Ba2F2IrRhSb2 (P-4m2, #115)
functional: PET-MAD-S 1.6 (machine-learned potential)
shear modulus (VRH average): 23.58 GPa
VRH Young's modulus: 62.06 GPa
elastic stiffness constant C11: 106.8 GPa
elastic stiffness constant C12: 35.99 GPa
elastic stiffness constant C13: 49.75 GPa
elastic stiffness constant C33: 53.20 GPa

AuGa3Sc2 (P3m1, #156)
functional: PET-MAD-S 1.6 (machine-learned potential)
shear modulus (VRH average): 51.57 GPa
VRH Young's modulus: 129.7 GPa
elastic stiffness constant C11: 169.6 GPa
elastic stiffness constant C12: 90.09 GPa
elastic stiffness constant C13: 41.19 GPa
elastic stiffness constant C33: 136.1 GPa

HfN2SiV4 (P-6m2, #187)
functional: SevenNet-0 (machine-learned potential)
remark: doubtful: the cell is unstable against strain in DFT
shear modulus (VRH average): 40.73 GPa
VRH Young's modulus: 113.6 GPa
elastic stiffness constant C11: 226.8 GPa
elastic stiffness constant C12: 143.4 GPa
elastic stiffness constant C13: 157.4 GPa
elastic stiffness constant C33: 247.1 GPa

La2TiN2Se2 (I4/mmm)
functional: PET-OMat-S+D3(BJ) (machine-learned potential)
shear modulus (VRH average): 61.72 GPa
VRH Young's modulus: 154.3 GPa
elastic stiffness constant C11: 224.7 GPa
elastic stiffness constant C12: 122.2 GPa
elastic stiffness constant C13: 41.21 GPa
elastic stiffness constant C33: 134.3 GPa

zinc(II) chloride (R-3m, #166)
functional: optB88-vdW
shear modulus (VRH average): 12.13 GPa
VRH Young's modulus: 31.62 GPa
elastic stiffness constant C11: 78.32 GPa
elastic stiffness constant C12: 24.31 GPa
elastic stiffness constant C13: 9.98 GPa

Al2TeSe (P-6m2)
functional: PET-OMat-S+D3(BJ) (machine-learned potential)
shear modulus (VRH average): 16.40 GPa
VRH Young's modulus: 41.06 GPa
elastic stiffness constant C11: 80.70 GPa
elastic stiffness constant C12: 22.47 GPa
elastic stiffness constant C13: 9.88 GPa
elastic stiffness constant C33: 31.87 GPa

TiFeIr6 (P-6m2)
functional: SevenNet-0 (machine-learned potential)
remark: not the ground state
shear modulus (VRH average): 65.34 GPa
VRH Young's modulus: 182.7 GPa
elastic stiffness constant C11: 382.2 GPa
elastic stiffness constant C12: 259.5 GPa
elastic stiffness constant C13: 236.8 GPa
elastic stiffness constant C33: 462.2 GPa

Cu2Ru3 (R-3m, #166)
functional: SevenNet-l3i5 (machine-learned potential)
shear modulus (VRH average): 52.65 GPa
VRH Young's modulus: 145.4 GPa
elastic stiffness constant C11: 329.3 GPa
elastic stiffness constant C12: 201.2 GPa
elastic stiffness constant C13: 123.1 GPa
elastic stiffness constant C33: 299.1 GPa

Co2In2SnSb (R3m)
functional: MACE-MPA-0 (machine-learned potential)
shear modulus (VRH average): 41.32 GPa
VRH Young's modulus: 106.7 GPa
elastic stiffness constant C11: 142.8 GPa
elastic stiffness constant C12: 58.24 GPa
elastic stiffness constant C13: 57.09 GPa
elastic stiffness constant C33: 134.2 GPa

Ir3Pt3W2 (P-6m2, #187)
functional: SevenNet-l3i5 (machine-learned potential)
shear modulus (VRH average): 93.74 GPa
VRH Young's modulus: 255.0 GPa
elastic stiffness constant C11: 438.9 GPa
elastic stiffness constant C12: 246.0 GPa
elastic stiffness constant C13: 222.5 GPa
elastic stiffness constant C33: 475.3 GPa

CrN4Nb2Ti (R3m, #160)
functional: PET-OMat-S (machine-learned potential)
shear modulus (VRH average): 116.7 GPa
VRH Young's modulus: 307.4 GPa
elastic stiffness constant C11: 440.6 GPa
elastic stiffness constant C12: 219.6 GPa
elastic stiffness constant C13: 213.7 GPa
elastic stiffness constant C33: 361.7 GPa

AgCu4Ir2 (R3m, #160)
functional: SevenNet-0 (machine-learned potential)
shear modulus (VRH average): 40.61 GPa
VRH Young's modulus: 112.2 GPa
elastic stiffness constant C11: 260.7 GPa
elastic stiffness constant C12: 159.3 GPa
elastic stiffness constant C13: 96.36 GPa
elastic stiffness constant C33: 212.1 GPa

Ba3O5Sn (P-43m, #215)
functional: DFT-r2SCAN
remark: doubtful: the cell is unstable against strain in DFT
shear modulus (VRH average): 12.48 GPa
VRH Young's modulus: 35.38 GPa
elastic stiffness constant C11: 84.99 GPa
elastic stiffness constant C12: 64.23 GPa
elastic stiffness constant C44: 14.12 GPa
Poisson's ratio νH in the Hill approximation: 0.417

MoP2Ti (P63/mmc, #194)
functional: PET-OMat-S (machine-learned potential)
shear modulus (VRH average): 112.1 GPa
VRH Young's modulus: 274.3 GPa
elastic stiffness constant C11: 246.5 GPa
elastic stiffness constant C12: 81.92 GPa
elastic stiffness constant C13: 129.6 GPa
elastic stiffness constant C33: 368.6 GPa

Cl6Mn2Pb (P-31m, #162)
functional: DFT-PBEsol
shear modulus (VRH average): 13.86 GPa
VRH Young's modulus: 37.22 GPa
elastic stiffness constant C11: 63.52 GPa
elastic stiffness constant C12: 34.37 GPa
elastic stiffness constant C13: 30.36 GPa
elastic stiffness constant C33: 45.40 GPa

Hg2MgSeTe2 (P3m1, #156), lattice parameters set to Hg2CdSeTe2 values
functional: DFT-r2SCAN
shear modulus (VRH average): 14.65 GPa
VRH Young's modulus: 38.83 GPa
elastic stiffness constant C11: 62.81 GPa
elastic stiffness constant C12: 28.67 GPa
elastic stiffness constant C13: 22.02 GPa
elastic stiffness constant C33: 63.13 GPa

Al3Pt4Y2Zn (P-4m2, #115)
functional: SevenNet-0 (machine-learned potential)
shear modulus (VRH average): 15.58 GPa
VRH Young's modulus: 44.88 GPa
elastic stiffness constant C11: 132.0 GPa
elastic stiffness constant C12: 123.9 GPa
elastic stiffness constant C13: 114.4 GPa
elastic stiffness constant C33: 158.2 GPa

CsCu2H4Rb (F-43m, #216)
functional: PET-OMat-S (machine-learned potential)
shear modulus (VRH average): 18.01 GPa
VRH Young's modulus: 46.03 GPa
elastic stiffness constant C11: 43.85 GPa
elastic stiffness constant C12: 29.85 GPa
elastic stiffness constant C44: 33.22 GPa
Poisson's ratio νH in the Hill approximation: 0.278

Cd2PSb3Sn2 (C2, #5)
functional: PET-MAD-S 1.6 (machine-learned potential)
shear modulus (VRH average): 20.22 GPa
VRH Young's modulus: 52.84 GPa
Poisson's ratio νH in the Hill approximation: 0.306
polycrystalline longitudinal sound velocity: 3.622 km/s
shear sound speed (polycrystalline): 1.914 km/s
elastic Debye temperature θD: 200.1 K

AsBrTe (P3m1, #156)
functional: PBEsol+D3(BJ)
shear modulus (VRH average): 24.46 GPa
VRH Young's modulus: 61.08 GPa
elastic stiffness constant C11: 87.55 GPa
elastic stiffness constant C12: 21.61 GPa
elastic stiffness constant C13: 24.50 GPa

Al8Cu3IrRu4 (Amm2, #38)
functional: PET-OMat-S (machine-learned potential)
shear modulus (VRH average): 87.09 GPa
VRH Young's modulus: 222.0 GPa
Poisson's ratio νH in the Hill approximation: 0.275
polycrystalline longitudinal sound velocity: 6.029 km/s
shear sound speed (polycrystalline): 3.360 km/s
elastic Debye temperature θD: 467.8 K

CuSn2 (Fm-3m, #225), lattice parameters set to IrSn2 values
functional: vdW-DF-C09
shear modulus (VRH average): 9.02 GPa
VRH Young's modulus: 26.11 GPa
elastic stiffness constant C11: 125.5 GPa
elastic stiffness constant C12: 59.82 GPa
elastic stiffness constant C44: 2.23 GPa
Poisson's ratio νH in the Hill approximation: 0.447

Cs2CdGeTe4 (I-42m)
functional: MACE-MPA-0 (machine-learned potential)
shear modulus (VRH average): 5.91 GPa
VRH Young's modulus: 15.46 GPa
elastic stiffness constant C11: 19.82 GPa
elastic stiffness constant C12: 8.86 GPa
elastic stiffness constant C13: 5.29 GPa
elastic stiffness constant C33: 48.02 GPa

CoCuIrNi (P3m1, #156)
functional: SevenNet-l3i5 (machine-learned potential)
shear modulus (VRH average): 59.12 GPa
VRH Young's modulus: 161.5 GPa
elastic stiffness constant C11: 331.4 GPa
elastic stiffness constant C12: 192.0 GPa
elastic stiffness constant C13: 136.5 GPa
elastic stiffness constant C33: 248.8 GPa

CdSe4Zn3 (P-4m2, #115)
functional: DFT-PBEsol
shear modulus (VRH average): 24.26 GPa
VRH Young's modulus: 64.38 GPa
elastic stiffness constant C11: 100.9 GPa
elastic stiffness constant C12: 31.93 GPa
elastic stiffness constant C13: 52.03 GPa

AlCo3Cu2 (Amm2, #38)
functional: MACE-MPA-0 (machine-learned potential)
shear modulus (VRH average): 69.03 GPa
VRH Young's modulus: 178.5 GPa
Poisson's ratio νH in the Hill approximation: 0.293
polycrystalline longitudinal sound velocity: 5.471 km/s
shear sound speed (polycrystalline): 2.959 km/s
elastic Debye temperature θD: 434.1 K

Se3Sr2 (P-1, #2)
functional: DFT-PBEsol
shear modulus (VRH average): 16.51 GPa
VRH Young's modulus: 43.75 GPa
Poisson's ratio νH in the Hill approximation: 0.325
polycrystalline longitudinal sound velocity: 3.683 km/s
shear sound speed (polycrystalline): 1.874 km/s

Sr2SnSb2 (Cmc21)
functional: MACE-MPA-0 (machine-learned potential)
shear modulus (VRH average): 14.80 GPa
VRH Young's modulus: 38.13 GPa
Poisson's ratio νH in the Hill approximation: 0.288
polycrystalline longitudinal sound velocity: 3.135 km/s
shear sound speed (polycrystalline): 1.709 km/s
elastic Debye temperature θD: 173.1 K

MgMnCoPt (P-42m)
functional: MACE-MPA-0 (machine-learned potential)
shear modulus (VRH average): 48.57 GPa
VRH Young's modulus: 131.0 GPa
highest Γ-point phonon frequency of the simulation cell: 355.1 cm-1
energy relative to the ordered F-43m structure: 16.87 meV/atom
Poisson's ratio νH in the Hill approximation: 0.349

AgAlCuTi (F-43m, #216), lattice parameters set to ScAgCuAl values
functional: PET-OMat-S (machine-learned potential)
shear modulus (VRH average): 26.49 GPa
VRH Young's modulus: 72.22 GPa
elastic stiffness constant C11: 99.42 GPa
elastic stiffness constant C12: 82.31 GPa
elastic stiffness constant C44: 53.80 GPa
Poisson's ratio νH in the Hill approximation: 0.363

CdO5Te2 (C2/c, #15)
functional: SevenNet-l3i5+D3(BJ) (machine-learned potential)
shear modulus (VRH average): 19.06 GPa
VRH Young's modulus: 51.02 GPa
Poisson's ratio νH in the Hill approximation: 0.339
polycrystalline longitudinal sound velocity: 3.664 km/s
shear sound speed (polycrystalline): 1.810 km/s
elastic Debye temperature θD: 240.2 K

CrFe2Ru (P4mm)
functional: PET-OMat-S (machine-learned potential)
remark: not the ground state
shear modulus (VRH average): 78.08 GPa
VRH Young's modulus: 203.1 GPa
energy difference ΔE with respect to the I4/mmm phase: -8.87 meV/atom
Poisson's ratio νH in the Hill approximation: 0.301
polycrystalline longitudinal sound velocity: 5.521 km/s
shear sound speed (polycrystalline): 2.948 km/s